DFT results

Compound	Symmetry	System	Method	Result
PtRhP	F-43m	-	DFT-r2SCAN	ε″ (interband, 3 eV) 9.6; ε″ (interband, 5 eV) 12
In5KCl6	C2/m	-	r2SCAN+rVV10	mean Bader charge on potassium atoms 0.84 e; mean Bader charge on indium atoms 0.75 e; mean Bader charge on chlorine atoms -0.77 e
IrMgY2O6	P21/c	193Ir Mössbauer spectrum	DFT-r2SCAN	Ir isomer shift δ (vs. Ir metal) -1.01 mm/s
Al4CuRu3	Pmmm	-	DFT-r2SCAN	ħω_p (intraband, unscreened) 4.88 eV; smallest eigenvalue of the unscreened plasma frequency tensor 4.18 eV; lowest volume plasmon energy Ep 21.68 eV; solar absorptivity of the opaque material 46 %; visible light transmittance of a 10 nm film 27 %; hyperbolic window width 0.00 eV
RuTiSr2O6	Fm-3m	-	DFT-r2SCAN	slope of ln(magnetic moment) vs. ln(volume) 0.24; hydrostatic bulk modulus 192 GPa
Rh2YLa2	P4/mbm	-	DFT-r2SCAN	plasma frequency 2.63 eV; r.m.s. Fermi speed 2.71 ×10⁵ m/s; ρ0 × λ 21.2 ×10⁻¹⁶ Ω m²; min. plasma freq. 2.50 eV; largest principal plasma frequency 2.69 eV; ρ × λ (best axis) 20.4 ×10⁻¹⁶ Ω m²
Zn3Pt2NiHf3	P-62m	-	DFT-r2SCAN	ΔEf -0.73 eV/atom
TcCuO4	Cmcm	-	r2SCAN shifted to the HSE06 gap	theoretical onset–gap separation (E_onset − E_gap) 0.12 eV; absorption threshold for vertical transitions at α = 10 μm⁻¹ 1.49 eV; α at 589 nm (direct transitions only) 52 per μm; ideal solar cell efficiency for a 0.5 μm thick absorber with direct absorption only 28.6 %